Crystal	Space group	System	Functional	Remark	Result
amorphous indium gallium zinc oxide with an atomic ratio of In:Ga:Zn = 2:3:1	-	O atom (bonded to 2 In and 1 Ga at 2.09 Å), melt-quench model no. 4, without defects	r2SCAN	such values missed their lab check; a learned potential made the glass	quadrupole coupling C_Q of ¹⁷O 4.26 MHz; field-gradient asymmetry η 0.30
bare Ru(0001) slab	-	surface Ru atom (bonded to 9 Ru, and to O of the adsorbate; 0.1 Å above the adsorbate-free surface's top heavy atom; one of 3 alike) beside intact adsorbed Ti(OiPr)4, 0.63 nm⁻² coverage	RPBE ΔSCF on r2SCAN+rVV10 geometries	its lab check passed, but had no case like this	core-level Ru 3d5/2 binding energy (from the Fermi level, calibrated to one measured line) 279.82 eV; core-level Ru 3d5/2 binding-energy shift (relative to the substrate's own line) -0.17 eV
aqueous cleavage of the Ti-N bond of Ti(NH2)3-NHTi(NH2)3 (a cluster model of a nitrogen-rich nitride of Ti) by HF with H3O⁺	-	3 extra explicit H2O, [preassociated etchant] = 1 M, via initial coordination of the entering group to the metal	ωB97M-V/SMD//B3LYP-D4	this method missed its lab check; includes the metal's uptake of water; the metal may hold too few waters; forms with a further bridge, which can be much lower, were left out	electronic energy of the intermediate relative to the separated reactants (with the bond whole and a new group other than water on the metal) -699.2 kJ/mol; electronic energy of the second transition state relative to the separated reactants (Ti-N breaks) -649.2 kJ/mol
perovskite (SrHfO3)_8 cell with Gd occupying 2 of the Sr positions and 1 more left vacant	-	most stable of the arrangements considered, mechanically free, symmetry Pm, pseudocubic a, b, c from shortest to longest	PBEsol on r2SCAN+rVV10 geometries	this method missed its lab check	optical permittivity along a 4.41; optical permittivity along b 4.43; optical permittivity along c 4.51
amorphous indium gallium zinc oxide with an atomic ratio of In:Ga:Zn = 1:4:1	-	O atom (bonded to 2 In and 2 Ga at 1.87 to 2.44 Å), melt-quench model no. 6, without defects	r2SCAN	such values missed their lab check; a learned potential made the glass	quadrupole coupling C_Q of ¹⁷O 3.05 MHz; field-gradient asymmetry η 0.42
OsAl	Pm-3m, No. 221	Be_Os defect, rich limits from the elemental reference phases or the onset of spontaneous vacancy formation, neglecting secondary compound phases	optB86b-vdW on r2SCAN geometries	not checked against measurements	solution energy (Os-rich, Be from bulk Be) 0.75 eV; solution energy (Al-rich, Be from bulk Be) 0.02 eV
rutile GeO2	P42/mnm	Ga on Ge's site next to Si on Ge's site, charge -1, atom: O with 1 Si at 1.75 Å, 1 Ge at 1.87 Å and 1 Ga at 1.95 Å, 1.8 Å from the defect	r2SCAN	-	Bader charge of O (ground state) -1.43 e; change in the Bader charge of O (from the perfect crystal) -0.14 e
TaSi2	P6222, No. 180	S bound to the Ta vacancy, S coordinated by 5 Si and 1 Ta	r2SCAN	not checked against measurements	binding energy of interstitial S to the vacancy (positive if they attract, without zero-point energy) 3.82 eV; binding energy of interstitial S to the vacancy (positive if they attract, with zero-point energy) 3.83 eV
gaseous MoO2Cl2(SMe2)	-	name: dichloro(dimethyl sulfide)dioxomolybdenum	G0W0@ωB97X-D3(BJ)//ωB97X-D3(BJ)	not checked against measurements	binding energy of occupied level 19 (counted from the highest, with levels of like energy grouped) 24.4 eV; binding energy of occupied level 20 (counted from the highest, with levels of like energy grouped) 26.4 eV; binding energy of occupied level 21 (counted from the highest, with levels of like energy grouped) 28.4 eV
a-InGaZnO4 (6.9 OH/nm²)	-	surface In atom (bonded to 5 O; 3.8 Å below the adsorbate-free surface's top heavy atom) beside the adsorbed product of the step O-H* + O-AlCl2* → (O)2AlCl* + HCl (earlier: AlCl3 monomer binds at O-H and loses Cl as HCl), 0.86 nm⁻² coverage	r2SCAN ΔSCF on r2SCAN+rVV10 geometries	its lab check passed, but had no case like this; one small patch, and a learned potential made the glass; the surface is metastable, as it has a lower form; its calibration, in a metal, may not carry over; the product may have lower forms	core-level In 3d5/2 binding energy (from the vacuum level of the adsorbate-free surface, calibrated to one measured line) 449.20 eV
H interstitial near where pseudomorphic In0.5Ga0.5As meets the (001) face of InP	-	8.9 Å deep on the In0.5Ga0.5As side of interface 1, q = +1 bonds to 1 As, q = -1 bonds to 1 Ga	HISS	one site in one model; the same calculation in HSE06 missed its lab check	effective correlation energy U (charge 0) -0.63 eV
amorphous indium gallium zinc oxide with an atomic ratio of In:Ga:Zn = 1:1:4	-	O atom (neighbours Ga at 1.96 Å (which has 4 O), Zn at 1.97 Å (4 O), Zn at 2.14 Å (4 O), Zn at 2.14 Å (4 O); 1.78 Å from the defect) at an O vacancy (charge +2; the missing O was bonded to 1 Ga and 3 Zn; nearest metals Ga at 1.8 Å, Zn at 2.0 Å, Zn at 2.3 Å, Zn at 2.5 Å and Ga at 2.9 Å)	HSE06 ΔSCF on r2SCAN geometries	not checked against measurements; a learned potential made the glass; without the cell's charged background, about 0.2 eV higher per unit of positive charge	core-level O 1s binding-energy shift (relative to its element's mean in the defect-free film) 0.68 eV
InN (P63mc) with Ge on 2.78% of the In sites (8.9×10²⁰ cm⁻³)	-	periodic array of neutral dopants, at the undoped r2SCAN lattice, no spin-orbit coupling	TASK on r2SCAN geometries	the same calculation in HSE06 missed its lab check	calculated change in the band gap (undoped host with as many electrons in jellium) -0.047 eV; rise of the absorption edge (undoped host with as many electrons in jellium) 1.662 eV; optical effective mass (undoped host with as many electrons in jellium) 0.391 m_e; unscreened plasma energy (undoped host with as many electrons in jellium) 1.77 eV
amorphous In-Ga-Zn oxide (In:Ga:Zn = 1:3:6)	-	O atom (bonded to 2 Ga and 1 Zn; to 2 Ga and 2 Zn without the defect; 3.04 Å from the defect) at interstitial H (charge +1; as a hydroxyl; nearest metals Ga at 2.2 Å, Zn at 2.3 Å, Zn at 2.3 Å, Zn at 2.7 Å and Zn at 2.8 Å)	LAK on r2SCAN geometries	such values missed their lab check; a learned potential made the glass; includes a lasting rearrangement of the glass	quadrupole coupling C_Q of ¹⁷O 3.96 MHz
reaction SiH3CH3* → CH3* + SiH3* on Si-terminated PtSi(011) (axes b < a < c) precovered with 5.1 F per nm²	-	cell cross-section 1.58 nm^2	rev-vdW-DF2	not checked against measurements; it may split as it lands; the surface itself rearranges; the layer rearranges into a higher form than its reference, and a lower one may exist	reaction energy (each species adsorbed separately) 0.08 eV
wurtzite GaN	P63mc	Cu on Ga's site, neutral, 2 unpaired electrons	r2SCAN	rough, as its electronic state depends on the k-points	displacement of Cu from the lattice site 0.07 Å
CH3CHOH adsorbed on Mo(110) precovered with 5.3 I per nm²	-	1.12 nm² cell	r2SCAN+rVV10//rev-vdW-DF2	the same calculation in rev-vdW-DF2 missed its lab check on clean surfaces; the layer rearranges into a higher form than its reference, and a lower one may exist	formation energy (against CH4(g), H2O(g) and H2(g)) 1.97 eV; change in adsorption energy from the clean surface (positive if weaker) 0.93 eV
amorphous In-Ga oxide (In:Ga = 2:1)	-	In atom (bonded to 5 O at 2.04 to 2.29 Å), defect-free, quenched sample 5	HSE06 on r2SCAN geometries	such values missed their lab check, which had only other elements; a learned potential made the glass	quadrupole coupling C_Q of ¹¹⁵In 256 MHz
the gas-phase protolysis Rh(C2H4)2(acac) + PH3 → Rh(C2H4)2(PH2) + Hacac	-	Hacac: acetylacetone (enol), acac: acetylacetonate	PW6B95-D3(BJ)//ωB97X-D3(BJ)	the same calculation in ωB97M-V missed its lab check on activation energies	activation enthalpy at 298 K (from separated reactants, singlet path) 79.0 kJ/mol
amorphous In-Zn mixed oxide with a molar In-to-Zn ratio of 2:1	-	O atom (bonded to 3 In and 1 Zn; 3.92 Å from the defect) at interstitial H (charge -1; as H on metal; nearest metals In at 1.8 Å, In at 1.9 Å, Zn at 2.6 Å, In at 3.2 Å and Zn at 3.5 Å)	r2SCAN	not checked against measurements; a learned potential made the glass; usually not the lowest form at this charge; without the cell's charged background, about 0.2 eV higher per unit of positive charge; with the core hole its sign may differ	initial-state O 1s binding-energy shift (relative to its element's mean in the defect-free film) 0.24 eV; initial-state O 1s binding-energy shift (relative to the same atom without the defect) -0.21 eV
gaseous InMe2(NH2)	-	name: amidodimethylindium	G0W0@ωB97X-D3(BJ)//ωB97X-D3(BJ)	not checked against measurements	binding energy of occupied level 8 (counted from the highest, with levels of like energy grouped) 23.6 eV; binding energy of occupied level 9 (counted from the highest, with levels of like energy grouped) 23.8 eV; binding energy of occupied level 10 (counted from the highest, with levels of like energy grouped) 24.1 eV; binding energy of occupied level 11 (counted from the highest, with levels of like energy grouped) 25.6 eV
C	Fd-3m	Be on C's site next to a vacancy of C, charge +1, spin 1/2, about Cs symmetry, nucleus: C with 4 C at 1.53 to 1.56 Å, 5.97 Å from the atom with the most spin, mean of 2 alike	DD-PBE0 on HSE06 geometries	may not be the lowest state of this charge	isotropic ¹³C hyperfine coupling a 12.2 MHz; axial ¹³C hyperfine coupling b (A∥ = a + 2b) 2.39 MHz; net spin on the atom (in its Voronoi cell) 0.018 electrons
otherwise adsorbate-free AlN(10-10)	-	reaction N2H4(g) + H* → N2H3* + H2(g) (exchange with a surface group; the molecule's H atom bonds to the surface group's H atom, and the rest of the molecule stays on the surface) at a surface Al atom, slab area 1.23 nm² per cell	RPBE//r2SCAN+rVV10	not checked against measurements; a higher saddle may lie on the way; the barrier may be largely the molecule's release from another site; the saddle covers only a later part of the step; the saddle may be that of another motion	activation barrier (from the adsorbed state) 1.32 eV; transition-state energy (relative to the separated reactants) -0.55 eV; overall barrier (largest rise from any state to a later one, desorption included) 1.32 eV
CH3* on acac-precovered NiAl(110) (mixed Al–Ni termination, 2.4 acac ligands/nm²)	-	1.64 nm² cell, acac: acetylacetonate	optB88-vdW//rev-vdW-DF2	the same calculation in rev-vdW-DF2 missed its lab check on clean surfaces; the clean surface's cell may differ in width	change in adsorption energy from the clean surface (positive if weaker) -0.07 eV